First-principles data

HSE06 hybrid DFT run on C on O's site with added H near the interface of amorphous Al2O3 on β-Ga2O3(-201), depth 0.8 Å in β-Ga2O3 (from interface 1) (remark: one site in one model; not checked against measurements) finished: binding energy (positive if bound) relative to interstitial H 4.3 Å into the β-Ga2O3 (Fermi level at the CBM of β-Ga2O3) = 2.55 eV